DFT results

| compound | case | functional | adsorbate charge state from Bader charge analysis (net charge, electron gain negative) [e] | adsorption-induced vacuum level shift [eV] |
|---|---|---|---|---|
| EtSH adsorbed on bare rutile GeO2(110) | molecularly adsorbed at 0.93 per nm² | r2SCAN+rVV10 | 0.27 | -1.26 |